We ran PET-OMat-S (machine-learned potential) on Nb3Co8Pt [P3m1, No. 156] and found that its formation energy is -0.2 eV/atom.

We ran MS0 on Rb3KCa2Pb2 [Pm, No. 6] ((100) in-plane biaxial strain of +1.5%) and found that its volume is 54 Å³/atom.

When LiAgSc2Se4 [I-4] is calculated with HISS, the calculated smallest direct gap is 3.603 eV, the hole mass (harmonic mean over directions) is 1.688 m_e, the shear modulus (Hill average) is 10.10 GPa, the Young's modulus (Hill average) is 27.94 GPa, the elastic constant C11 is 46.80 GPa and the elastic constant C12 is 34.21 GPa.

We ran HSE on Rb4Ta3NbO12 [Im-3m, No. 229] (keeping the K4Ta3NbO12 lattice) and found that its mean distance to the nearest neighbour is 2.157 Å and its mean distance from the Rb site to its 12 nearest neighbours is 2.818 Å.

We ran SevenNet-0 (machine-learned potential) on MgNb3Ir2NiIn2 [Amm2, No. 38] and found that its shear modulus (Hill average) is 32.44 GPa, its Young's modulus (Hill average) is 91.61 GPa, its Poisson's ratio (Hill average) is 0.412, its longitudinal speed of sound in a polycrystal is 4.528 km/s, its transverse speed of sound in a polycrystal is 1.751 km/s and its elastic Debye temperature is 229.8 K.

When Rb3TcO4 [I-42m, No. 121] (+1% uniaxial strain parallel to [100]) is calculated with r²SCAN (remark: doubtful), the hole mass (harmonic mean over directions) is 5.664 m_e.

When U2O2Cl5 [Cmmm, No. 65] is calculated with r²SCAN, the net magnetic moment is 0.3 μB/atom.

We ran LAK on Sn4GeSi7 [P3m1] (remark: doubtful: it includes the strain energy of another functional's geometry) and found that its formation energy is 0.2 eV/atom.

When CaBePH [P3m1, No. 156] is calculated with SevenNet-0 (machine-learned potential), the formation energy is -0.8 eV/atom.

We ran GGA-PBEsol on ScGeTaO6 [P4_2nm, No. 102] and found that its volume is 11 Å³/atom.

When ZrMn2Pd9 [P4/mmm] is calculated with PBEsol+DMFT, the largest lasting moment of a d shell in the paramagnet is 4.059 μB and the largest instantaneous moment of a d shell is 4.145 μB.

When Nb2Mn [P-3m1] is calculated with PET-OMat-S (machine-learned potential), the volume is 16 Å³/atom.

We ran MACE-MPA-0 (machine-learned potential) on spinel CoNi2O4 [Fd-3m] and found that its volume is 10 Å³/atom.

When Ag2GeS3 [Cmc2_1, No. 36] ((100) plane strained biaxially by +2.4%, remaining dimensions unchanged) is calculated with r²SCAN, the hole mass (harmonic mean over directions) is 1.054 m_e, the energy relative to the unstrained cell is 9.902 meV/atom and the mean in-plane stress, positive in tension is 2.928 GPa.

When Zn3HgS4 [Pmm2, No. 25] is calculated with HSE, the formation energy is -0.8 eV/atom.

We ran r²SCAN on Cu7PtAu [Imm2, No. 44] ((100) in-plane biaxial strain of +2.4%) and found that its density of states within about 0.2 eV of the Fermi level is 0.324 states/eV per atom, its energy relative to the unstrained cell is 9.913 meV/atom and its mean in-plane stress, positive in tension is 5.499 GPa.